Computed values

Task: estimate the r²SCAN result for LuSbTe in I4/mmm.
Answer: bulk modulus 67 GPa

Q: What does HISS give for ordered Ba₀.₅Sr₀.₅SO₃ in R-3?
A: The bulk modulus is 50 GPa.

Task: estimate the GGA-PBEsol result for NbNi in Cmcm.
Answer: bulk modulus 206 GPa

Task: estimate the SevenNet-0 (machine-learned potential) result for FeZn₂ in Cmcm (remark: doubtful: it relaxed to a cell whose proportions differ from the given one's by over 8%).
Answer: bulk modulus 104 GPa

Task: estimate the GGA-PBEsol result for KLiO in P4/nmm.
Answer: bulk modulus 36 GPa

Task: estimate the PET-MAD-S 1.6 (machine-learned potential) result for BaPdBi₂ in Cmcm.
Answer: bulk modulus 51 GPa

Q: What does GGA-PBEsol give for AgGa₂Ge₅ in Fmmm?
A: The bulk modulus is 76 GPa.

Q: What does GGA-PBEsol give for Fe₂IrZn in P4/mmm?
A: The bulk modulus is 207 GPa.

Q: What does GGA-PBEsol give for BaCdO2 in P3121?
A: The bulk modulus is 76 GPa.

Q: What does GGA-PBEsol give for ordered Mg₀.₅Zn₀.₅SiP₂ in I-4?
A: The bulk modulus is 84 GPa.

Task: estimate the MACE-MPA-0 (machine-learned potential) result for Sr₂ZnO₂ClBr in I4mm.
Answer: bulk modulus 34 GPa

Q: What does r²SCAN give for Ba₄Ca₃ScSb₄ in I-42m?
A: The bulk modulus is 31 GPa.

Task: estimate the PET-OMat-S (machine-learned potential) result for YInCu₂O₄ in R-3m (superlattice period 1 + 1).
Answer: bulk modulus 118 GPa

Q: What does PET-OMat-S (machine-learned potential) give for Ti₃Co₂Ir₃ in P-62m?
A: The bulk modulus is 208 GPa.

Task: estimate the GGA-PBEsol result for Ca₂Ag₂Al in Immm.
Answer: bulk modulus 54 GPa

Task: estimate the PET-OMat-S (machine-learned potential) result for Cs₂HgCl in Cmcm.
Answer: bulk modulus 8 GPa

Task: estimate the GGA-PBEsol result for ordered CuInS₀.₅TeSe₀.₅ in P1.
Answer: bulk modulus 59 GPa

Task: estimate the MACE-MPA-0 (machine-learned potential) result for MoNiGe in Pnma.
Answer: bulk modulus 209 GPa

Task: estimate the r²SCAN result for alpha-zirconium monosilicide.
Answer: bulk modulus 149 GPa

Q: What does GGA-PBEsol give for SrSiAsP in I2₁2₁2₁?
A: The bulk modulus is 54 GPa.

Q: What does GGA-PBEsol give for W4NbC5 in Amm2?
A: The bulk modulus is 381 GPa.

Q: What does HSE06 give for PdAu₇ in Fm-3m?
A: The bulk modulus is 148 GPa.

Task: estimate the GGA-PBEsol result for Mg2YCo2 in I4/mmm.
Answer: bulk modulus 76 GPa

Q: What does PET-OMAD-S (machine-learned potential) give for TaCuAl₂ in P4/mmm?
A: The bulk modulus is 144 GPa.

Q: What does r²SCAN give for Zn4SSe2Te in Cmmm?
A: The bulk modulus is 78 GPa.

Q: What does r²SCAN give for PdPtAl₄ in P4/mmm?
A: The bulk modulus is 132 GPa.

Task: estimate the rVV10 result for Sr2TeI2 in P-3m1.
Answer: bulk modulus 19 GPa

Task: estimate the GGA-PBEsol result for Ca₃Ag₂Al in Cmmm.
Answer: bulk modulus 42 GPa

Task: estimate the GGA-PBEsol result for ordered BeZnTe₀.₅Se₁.₅ in Pm.
Answer: bulk modulus 66 GPa

Q: What does GGA-PBEsol give for ordered HgS₀.₃₇₅Se₀.₆₂₅ in R3m?
A: The bulk modulus is 54 GPa.

Q: What does GGA-PBEsol give for LaFeAl₄Ge₂ in R-3m?
A: The bulk modulus is 89 GPa.

Q: What does GGA-PBEsol give for ordered PbS₀.₄Se₀.₆ in R-3m?
A: The bulk modulus is 56 GPa.